Calculated properties

K5CuSb2 (space group R-3m) by HSE06 → theoretical band gap 1.50 eV
Ti2SnS5 (space group P2_1/m) by HSE06 → theoretical band gap 0.91 eV
RaTiO3 (space group R3m) by r²SCANh → theoretical band gap 4.17 eV
rhombohedral PbZrO3 (space group R3c) by HSE06 → theoretical band gap 4.00 eV
SnP4F2 (space group Pm) by optB86b-vdW → theoretical band gap 0.59 eV
kalsilite (KAlSiO4) (space group P63) by PBE → theoretical band gap 4.51 eV
NaCu2InI6 (space group Cm) by HSE06 → theoretical band gap 0.41 eV
K2CeBr6 (space group C2/m) by HSE06 → theoretical band gap 2.63 eV
HoO(OH) (space group Pmn2_1) by HSE06 (remark: 4f levels left out) → theoretical band gap 6.57 eV
V3Fe4Sn (space group I4/mmm) by r2SCAN → theoretical band gap 0.00 eV
BaCaThO4 (space group Cmc2_1) by HSE06 → theoretical band gap 4.58 eV
Sr2NiH4 (space group P2_13) by r2SCAN → theoretical band gap 1.33 eV
double perovskite Ca2TiSiO6 by r²SCANh → theoretical band gap 3.80 eV
RbZnScTe3 (space group Cmcm) by r²SCAN+rVV10 → theoretical band gap 1.23 eV
MgIn2Te4 (space group I-4) by an optimally tuned hybrid with spin-orbit coupling → theoretical band gap 2.05 eV
KBaNbO4 (space group P-3m1), nonmagnetic calculation by r2SCAN → theoretical band gap 4.51 eV